Calculated properties

Task: estimate the DFT (r2SCAN) result for Be3CoS4 [I-42m].
Answer: V/N 15.4 Å3/atom

Task: estimate the hybrid DFT (HSE06) result for Cu3O2 [Cmmm].
Answer: calculated bandgap energy 2.01 eV

Q: What does DFT (r2SCAN) give for Ni₂MnS₃ [R3m]?
A: The V/N is 15.0 Å3/atom.

Task: estimate the r2SCAN, from the Fermi surface result for Y₅Pd₂Bi [I4/mcm].
Answer: average unscreened plasma frequency 1.85 eV

Q: What does DFT (r2SCAN) give for Zr₄BeB₃N₂ [R3m]?
A: The V/N is 11.4 Å3/atom.

Task: estimate the DFT (r2SCAN) result for HfBeGa₂(212) [P4/mmm].
Answer: surface energy 1.55 J/m^2

Q: What does r2SCAN+U give for MnFe₂TcO₆ [R3]?
A: The formation energy per atom is -1.78 eV per atom.

Q: What does DFT (r2SCAN) give for CuRhSe₂S₂ [P2₁/c]?
A: The compression modulus is 96 GPa.

Task: estimate the DFT (r2SCAN) result for Ca₆Ti₃Ta₅N₁₄ [R-3m].
Answer: density ρ 7.62 g/cc, energy relative to the most stable decomposition products 38 meV per atom, cohesive energy of the solid 6.29 eV per atom and total density of states (TDOS) at E_F 0.30 per eV per atom

Q: What does DFT (r2SCAN) give for Ba₂CaZn₂As₂F₄ [I4/mmm]?
A: The formation energy per atom is -2.67 eV per atom.

Task: estimate the DFT (r2SCAN) result for hexagonal W₂N₃.
Answer: density ρ 11.80 g/cc, energy relative to the most stable decomposition products 376 meV per atom, cohesive energy of the solid 6.25 eV per atom and total density of states (TDOS) at E_F 0.37 per eV per atom

Task: estimate the DFT (r2SCAN) result for TaRu₃C(310) [Pm-3m].
Answer: work function Φ 4.50 eV

Q: What does DFT (r2SCAN) give for InPb₂Bi [I4/mmm]?
A: The compression modulus is 43 GPa.

Q: What does hybrid DFT (HSE06) give for MnIn₂O₄ [Fd-3m] (temperature: 300)?
A: The relative weight of the four-phonon channel in the scattering of phonons that carry heat, from HSE06-based Boltzmann transport at 300 K is 4.5 % and the mean free path above which phonons carry half of the heat at 300 K (Boltzmann transport, HSE06) is 189.9 nm.

Q: What does DFT (r2SCAN) give for Zn₂Ge₃O₈ [P4₃32]?
A: The G is 66 GPa and the Young's modulus of elasticity is 175 GPa.

Q: What does DFT (r2SCAN) give for Li₄Al₈Nb₃VN₁₆(101) [P2₁]?
A: The surface energy is 1.78 J/m^2.

Q: What does DFT (r2SCAN) give for YAl₂N₃ [Cmc2₁] (remark: without LO-TO splitting)?
A: The top zone-centre optical mode is 757 1/cm.

Q: What does r2SCAN+rVV10 give for B₂AsP [P-4m2]?
A: The compression modulus is 157 GPa.

Task: estimate the phonons at Γ and the response to a field (r2SCAN+rVV10) result for PbSn₂GeTe₄ [Cm] (temperature: 600, carriers: electrons, doping: 19).
Answer: low-frequency dielectric constant used as input to AMSET 166.6 and ħω_po 16 meV

Q: What does r2SCAN+rVV10 give for Pt₂SiS₆ [C2/m]?
A: The magnetic moment per atom is 0.00 μ_B/atom.

Q: What does r2SCAN+U give for Ca₂CrVO₆ [P2₁/c]?
A: The maximum atomic magnetic moment μ_max is 2.28 μB, the saturation magnetisation μ_0M_s is 0.00 T and the magnetic energy difference ΔE = E_other − E_FM (lowest-energy other order) is -34 meV per magnetic atom.

Task: estimate the r2SCANh result for wurtz-stannite Ag₂CdGeS₄.
Answer: magnetic moment per atom 0.00 μ_B/atom

Task: estimate the DFT (r2SCAN) result for BePdSe2 [P42/mmc].
Answer: magnetic moment per atom 0.00 μ_B/atom

Q: What does DFT (r2SCAN) give for Sr₄TiTa₃O₁₂ [P4/mmm] (wavelength: 633, thickness: 10)?
A: The minimum principal-axis plasma energy ħω_p,min is 2.60 eV, the second-largest principal plasma energy ħω_p as a fraction of the largest is 0.62, the width of the transparency window above the lowest plasmon is 2.75 eV, the R at 633 nm is 66 %, the quasi-static Q_LSPR (−ε_1/ε_2) at 633 nm is 2.17 and the color coordinate L* is 40.